methylated amorphous SiO₂ as a model for SiOCH, with 2.8 Si–CH₃ nm⁻² and 1.4 OH nm⁻², reaction OH* + MeSH → SMe* + H2O (MeSH = methanethiol), 1.45 nm² supercell, gas pressure 10 Pa by transition-state theory on optB88-vdW//r2SCAN+rVV10 (remark: r2SCAN+rVV10 missed its lab check on sticking probabilities; one patch of a glass that a learned potential made; the slab may have a lower form; with estimated vibrations) => Arrhenius activation energy of the reaction from the adsorbed state at 250 °C 1.61 eV, log10(k/s⁻¹) from the adsorbed state at 250 °C -4.3, common logarithm of the rate coefficient for the reverse process (per second) at 250 °C 4.2, log10 of the reaction probability per impingement at T = 250 °C -14.6
amorphous Si₃N₄ with surface densities of 4.3 NH₂ and 4.3 NH per nm², reaction C2H3O2* + H2 → AcOH + H* at a full inhibitor layer of acetic acid (bound by AcOH + NH2* → C2H3O2* + NH3; 4.3 per nm²), 1.16 nm² supercell, gas pressure 10 Pa by transition-state theory on optB88-vdW//r2SCAN+rVV10 (remark: r2SCAN+rVV10 missed its lab check on layers' densities and losses; its edge-sharing tetrahedra may be unusually reactive; one patch of a glass that a learned potential made; the slab has a lower form) => Arrhenius activation energy of the reaction from the adsorbed state at 250 °C 2.04 eV, log10(k/s⁻¹) from the adsorbed state at 250 °C -10.4, common logarithm of the rate coefficient for the reverse process (per second) at 250 °C -2.5, −kB d ln k_des/d(1/T) of the gaseous product at 250 °C 0.70 eV, log10 k_des (k_des in s⁻¹) for the gaseous product at 250 °C 10.0, log10 of the reaction probability per impingement at T = 250 °C -22.7